Computed values

* non-crystalline Ga-Zn oxide of metal composition Ga:Zn = 2:1, O atom (bonded to 3 Ga; 3.48 Å from the defect) at an O vacancy with two H 3.4 and 5.8 Å away (charge +2; as one H on metal and a hydroxyl; the missing O was bonded to 2 Ga and 1 Zn; the metals nearest to the vacant site are Ga at 1.7 Å, Ga at 2.0 Å, Zn at 2.2 Å, Ga at 3.3 Å and Zn at 3.4 Å): r2SCAN (remark: not checked against measurements; a learned potential made the glass; includes a lasting rearrangement of the glass; without the cell's charged background, about 0.2 eV higher per unit of positive charge; with the core hole its sign may differ) initial-state O 1s core-level shift (CLS) from the mean O binding energy in the defect-free film 0.23 eV, ΔEB(O 1s, initial state) with respect to the same site in the defect-free cell 0.05 eV